DFT (r2SCAN) gives Cd substituting for Y in scheelite-type YVO4 (I41/a) (1 in 4) (remark: doubtful) a total spin moment ms of the cell of 1 μ_B.
DFT (r2SCAN) predicts that the (11-20) surface of Ta2NbWC2 (P3m1) (4.6 Å film) has a mean distance to the closest neighbouring atom of 2.094 Å, a slab thickness d between the centres of the outermost atoms of 3.065 Å and a shortest interatomic distance d_min of 2.034 Å.
hybrid DFT (HSE06) predicts that a germanium substitutional on phosphorus (site 1 of 4) in In6GaP4As3 (P1) (1-in-8 replacement) has a calculated largest spacing between adjacent energy levels near the Fermi level of 0.424 eV and a calculated energy of the lowest unoccupied state relative to the highest occupied state of 0.000 eV.
hybrid DFT (HSE06) predicts that the RuPtP(110) surface (F-43m) (7.8 Å thick) (remark: doubtful: it includes the strain energy of another functional's geometry) has a surface energy γ of 1.84 J/m^2.
DFT (r2SCAN) gives KMnCl3 (potassium manganese chloride) (P-1) a unit cell dimension a of 5.926 Å, a b-axis lattice constant of 7.545 Å and a unit cell dimension c of 8.134 Å.
DFT (PBEsol) gives a phosphorus substitutional on oxygen (next to 1 Ga and 2 Sc) in ScGaO3 (C2/c) (1-in-24 replacement) a calculated energy of the lowest unoccupied state relative to the highest occupied state of 0.413 eV.
PBEsol+DMFT predicts that the CoMnS3(100) surface (P21/m) (11.3 Å thick) has a largest long-lived d-shell local moment in the paramagnetic state of 3.009 μ_B and a largest instantaneous d-shell magnetic moment of 3.291 μ_B.
TM predicts that MgRu2Ge2 (P4/mbm) has a near-Fermi-level density of states (DOS, window half-width ≈ 0.4 eV) of 0.384 states/eV per atom.
PET-OMat-S (machine-learned potential) gives Zr10Ga2CdIn3 (Fmm2) an E_form of -0.32 eV/atom.
DFT (r2SCAN) gives the Pb4GeTe5(110) surface (I4) (14.2 Å thick) an EA of 3.28 eV.
DFT (r2SCAN) gives VRu2Ga (Fm-3m) a near-Fermi-level density of states (DOS, window half-width ≈ 0.4 eV) of 0.222 states/eV per atom.
DFT (r2SCAN) gives neutral indium on the gallium site (site 1 of 3) in In4Ga3PAs6 (P1) (supercell of 28 atoms) an avg. 1NN radial relaxation around the defect (+ outward, − inward) of 0.135 Å and a largest displacement of a host atom of 0.142 Å.